DFT results

We ran PBEsol on Al5Cu3Co (I-4m2) and found that its calculated band gap is 0.00 eV.
When a (100)-oriented film of AlB2P2As (with a thickness of about 9 Å, orientation given in the ordered crystal's own axes) is calculated with mTASK (remark: doubtful), the work function is 4.64 eV.
We ran SCAN+rVV10 on AuAg3Ca2Si2S8 (P2) and found that its calculated band gap is 1.47 eV.
We ran rev-vdW-DF2 on a neutral arsenic-on-niobium antisite defect (site 5 of 5) in Nb5TaAs2P4 (P1) (48-atom cell, chemical potentials of the pure elements) (remark: doubtful: it includes the strain energy of another functional's geometry) and found that its formation energy is 4.12 eV.